Calculated properties

compound	symmetry	system	observed	functional	remark	formation energy [eV atom⁻¹]
tetragonal ditantalum silicide	I4/mcm	-	formation enthalpy -30 kcal/mol (298 K)	DFT (PBEsol)	-	-0.6
orthorhombic TiPd2Ag	Pmmn	-	-	DFT (PBE)	-	-0.4
1T-titanium(IV) selenide	-	-	-	PET-OMAD-S (machine-learned potential)	doubtful: it includes the strain energy of another functional's geometry	-1.1
orthorhombic CaBi2	Cmcm	-	-	r2SCAN meta-GGA	doubtful: it includes the strain energy of another functional's geometry	-0.6
orthorhombic ordered W0.5Mo0.5SeTe	Pmn21	-	-	PET-MAD-S 1.6+D3(BJ) (machine-learned potential)	-	-0.4
orthorhombic ordered Ta0.5Nb0.5N	Pmm2	-	-	DFT (PBEsol)	-	-1.4
monoclinic Mg2ZnCl6	C2/m	sheet, 1 layer	-	PBE+D3(BJ)	-	-1.7
monoclinic Bi2InSbTe6	Pm	sheet, 1 layer	-	PBE+D3(BJ)	-	-0.1
HfTiZr2O8	P-42m	-	-	DFT (PBEsol)	-	-3.4
monoclinic HfSnS2Se2	Pm	-	-	DFT (PBE)	doubtful: it includes the strain energy of another functional's geometry	-0.8
monoclinic Mg2Zn4S3Te3	Cm	-	-	r2SCAN+rVV10+SOC	doubtful: it includes the strain energy of another functional's geometry	-0.9
Ni3S2	R32	-	formation enthalpy -216 kJ/mol (298 K)	DFT (PBE)	-	-0.4
Pd2GeSi	Pmn21	-	-	DFT (PBEsol)	-	-0.6
trigonal ScGaS3	P3m1	sheet, 1 layer	-	r2SCAN meta-GGA	doubtful: it includes the strain energy of another functional's geometry	-1.5
monoclinic YSc4N5	C2/m	-	-	revPBE	doubtful: it includes the strain energy of another functional's geometry	-1.9
D019 MoRh3	P63/mmc	-	-	PET-OMAD-S (machine-learned potential)	-	-0.3
monoclinic ordered In0.625Al0.25Ga0.125P0.375Sb0.625	Pm	-	-	r2SCAN meta-GGA	-	-0.3
ZnCdSc4O8	R3m	-	-	MACE-MPA-0 (machine-learned potential)	-	-2.9
monoclinic antimony orthophosphate	P21/m	-	-	SevenNet-0+D3(BJ) (machine-learned potential)	-	-2.0
orthorhombic ordered Hf0.5Zr0.5Si	Pmc21	-	-	PW91	doubtful: it includes the strain energy of another functional's geometry	-0.9
orthorhombic FeCoNi2	Pmmm	-	-	DFT (PBEsol)	-	0.0
trigonal VBGe2	P3m1	-	-	DFT (PBEsol)	-	0.3
Al6AsP2Sb3	Cm	-	-	DFT (PBEsol)	-	-0.3
CoCuGe2	Pmn21	-	-	r2SCAN meta-GGA	-	0.0
orthorhombic ordered Ge0.5Si0.5O2	C2221	-	-	PW91	doubtful: it includes the strain energy of another functional's geometry	-2.3
monoclinic ordered W0.5Mo0.5O2	Cm	sheet, 1 layer	-	r2SCAN+D3(BJ)	-	-2.0
tetradymite-type Bi2Se2Te	-	sheet, 1 layer	-	DFT-LDA	doubtful: it includes the strain energy of another functional's geometry	-0.2
monoclinic InGaScAl3N6	Cm	-	-	PET-OMat-S (machine-learned potential)	-	-1.0
triclinic TaNb5O15	P1	-	-	MACE-MPA-0 (machine-learned potential)	-	-2.7
GaCl2	Pnna	-	formation enthalpy -168.2 kcal/mol for Ga2Cl4	DFT (PBEsol)	-	-1.0
rhombohedral Ga2GeTe	R3m	-	-	MACE-MPA-0 (machine-learned potential)	-	-0.2
tetragonal PbSn4Se5	I4/mmm	-	-	PET-MAD-S 1.6 (machine-learned potential)	-	-0.5